clean (0001) face of Al2O3 in the alpha phase, C atom (bonded to 3 H and N; C-N 1.45 Å; one of 8 alike) of intact adsorbed Ta(NMe2)5, θ = 0.73 nm⁻²
functional: HSE06 ΔSCF on r2SCAN+rVV10 geometries
remark: not checked against measurements; partly dissociated, with a bond stretched by over 18%; at best metastable, as a reacted form is lower
ΔEB(C 1s) relative to C bonded to 3 H and N in the free Ta(NMe2)5 molecule: -0.01 eV